Simulation summary

1. wurtzite indium nitride (P63mc), Ta_{i} defect: DD-RSH-CAM + a hydrogenic model with r²SCAN's band mass (remark: an unsure finite-size correction; a lower state may be missing; spin-orbit coupling matters here, and is left out; less sure for a partly filled d or f shell; this method missed its lab check) transition level above valence band (+1/0) 0.68 eV, transition level below conduction band (+1/0) 0.00 eV
2. amorphous SiO_x network with stoichiometry x = 1.5 (represented by Si44O66), reaction Si-Si + H2O → Si-OH + H-Si of one molecule with one Si-Si bond, at one 2.42 Å bond picked for a low transition state and for a low product, with the attacked Si bonded to 2 O and 2 Si, and the leaving Si to 2 O and 2 Si at angles of 102°, 111° and 117° to the bond: PBE0-D3(BJ) on r²SCAN+rVV10 geometries (remark: barely checked against measurements; the glass is a bond-switching model; probably about 0.2 eV too low, to judge by coupled cluster on molecules) transition-state energy (relative to the free gas and the empty glass) 1.21 eV, activation barrier (from the molecule's lowest state beside the bond) 1.46 eV